DFT results

[HSE06 on r²SCAN geometries] amorphous In-Ga mixed oxide with a molar In-to-Ga ratio of 2:1, O atom (bonded to 2 In and 1 Ga at 1.83 to 2.16 Å), defect-free, quenched sample 6 (remark: such values missed their lab check; a learned potential made the glass): ¹⁷O quadrupole coupling constant (C_Q) = 5.98 MHz
[DD-r²SCAN + one-dimensional multiphonon theory with HSE06 coupling] GaN, Cd–Cd complex (CdGa–CdGa), net spin 2 μB at charge 0 and 1 μB at charge -1 (remark: from an extrapolated curve; near or past the s-wave limit, so it only shows fast capture; such values missed their lab check badly, and real capture can be far faster): hole trapping cross-section at 300 K, direct multiphonon mechanism, trap charge -1 before capture = 1.7e-13 cm²
[HSE06 (partly with r²SCAN force constants) + T-matrix and Boltzmann transport] ZnSe, Ge on the Zn site (GeZn), neutral (remark: the same calculation in r2SCAN missed its lab check; from a small supercell, whose images affect the defect strongly): lattice thermal conductivity (LTC) with 1 × 10^17 defects/cm^3 at T = 300 K = 17.5 W m⁻¹ K⁻¹, 300 K lattice thermal conductivity at a defect density of 1E18 cm-3 = 17.1 W m⁻¹ K⁻¹, lattice heat conductivity for 1 × 10¹⁹ defects per cubic centimeter at 300 K = 15.1 W m⁻¹ K⁻¹, κ_latt(300 K) at a defect concentration of 1×10²⁰ cm⁻³ = 9.98 W m⁻¹ K⁻¹, lattice thermal conductivity κ_L (300 K, 1e21 defects/cm³) = 4.49 W m⁻¹ K⁻¹
[DFT-r2SCAN] am-Ga2O3, Ga atom (bonded to 4 O; 1.75 Å from the defect) at an O vacancy (charge +2; the missing O was bonded to 3 Ga; nearest metals Ga at 1.8 Å, Ga at 2.1 Å, Ga at 2.4 Å, Ga at 2.8 Å and Ga at 3.3 Å) (remark: not checked against measurements; a learned potential made the glass; the structure isn't a minimum in HSE06; includes a lasting rearrangement of the glass; without the cell's charged background, about 0.2 eV higher per unit of positive charge; with the core hole its sign may differ): initial-state Ga 1s core-level binding energy shift relative to the Ga average in the defect-free film = 0.17 eV, change in the atom's initial-state Ga 1s binding energy on introducing the defect = 0.27 eV
[r²SCAN with HSE06 band edges] CaF2 (Fm-3m, No. 225), Pd interstitial (Pd_{i}) (remark: a lower state may be missing; a further charge may be stable; the carriers may be the host's own; a charge may not be stable): upper limit of the stable charge-state range = 3 e
[HISS + transition-state theory with a kT/h prefactor] O vacancy near the interface of SiO2 on Si0.75Ge0.25(001) strained to Si, 5.7 Å into the amorphous SiO2 from interface 1, total charge 0, reaction: Si-Si + HCl → Si-Cl + H-Si (remark: one path at one site in one model; an end point may not be fully relaxed; may include a change elsewhere in the stack; more than one step, with one saddle converged; not checked against measurements): log10 of the ZPE-corrected reverse rate constant in s⁻¹ at 125 °C = -25.4, log10 of the ZPE-corrected reverse rate constant in s⁻¹ at 400 °C = -9.5
[HSE06 on r²SCAN geometries] SiC (P6_3mc, No. 186), Al dopant on the Si sublattice at the C core of the 90° Shockley partial on the basal plane, 4H polytype, Burgers vector 1/3⟨1-100⟩, line along ⟨11-20⟩, glide plane (0001), core structure: glide set, with the single-period reconstruction, one defect per 12.3 Å of line (remark: not checked against measurements): equilibrium charge state q at the dislocation core for E_F = E_VBM + E_g/2 = -1 e, ground-state charge of the defect in bulk material away from the dislocation, E_F at the middle of the band gap = -1 e, core-site defect level (0/-1) above bulk E_v = 0.74 eV
[ωB97M-V/SMD//B3LYP-D4] first transition state in the aqueous cleavage of the Si-O bond of Si(C(CH3)3)(OH)2-OSiH3 (a cluster model of a low-k film or a silane's monolayer) by HF, 3 further explicit waters, etchant at 1 mol/L, associative path; at this point: Si-F forms and H transfer: WBI of the Si–O bond to the leaving group = 0.62, intrinsic atomic orbital partial charge on the central silicon atom = 1.78 e, leaving-oxygen IAO charge = -1.03 e, WBI of the forming Si–F bond = 0.22
[HSE06 on r²SCAN+rVV10 geometries] T-phase (P42/nmc) HfO2 (001) film with 6 layers of metal ions and vacuum on both sides, indexed on a 3.6 × 3.6 × 5.2 Å cell, with 1 HCl taken up on each face per 25 Å² cell (remark: not checked against measurements; the film left that phase as it relaxed, and what it became depends on the search): surface excess energy per unit area relative to the parent crystal and gaseous HCl at 0 K, averaged over both sides = 0.049 J/m²
[RPBE//rev-vdW-DF2] reaction AlH3(N(CH3)3)* → AlH3* + N(CH3)3* on Al/Ni-terminated NiAl(110) precovered with 1.2 iPr-dad per nm², 1.64 nm² cell, iPr-dad: 1,4-diisopropyl-1,4-diazabutadiene (remark: the barrier may be too high, as the path starts above the reactants' lowest state; the clean surface's cell may differ in width; the clean surface's value is doubtful): ΔΔE_TS (covered − clean, each vs. gas phase) = 1.06 eV
[HSE06 on r²SCAN geometries] AlP (F-43m) with Si on 1.56% of the Al sites (3.8×10²⁰ cm⁻³), periodic array of neutral dopants, at the undoped r2SCAN lattice, no spin-orbit coupling (remark: not checked against measurements): Fermi level relative to the conduction band minimum = 0.232 eV
[LAK with a full core hole on r²SCAN geometries] amorphous In-Ga mixed oxide with a molar In-to-Ga ratio of 1:5, O atom (neighbours Ga at 1.85 Å (which has 4 O), Ga at 1.92 Å (5 O), Ga at 1.98 Å (5 O)), defect-free, quenched sample 1, 1 eV broadening, energy scale calibrated to ZnO's measured peak (remark: not checked against measurements; a learned potential made the glass): O K-edge absorption intensity at the top of peak 1 of 3 (as a cross section) = 1.10 Mb, oxygen K-edge photoabsorption cross section at peak 2 of 3 = 0.78 Mb, O K-edge XANES peak cross-section (peak 3 of 3) = 0.62 Mb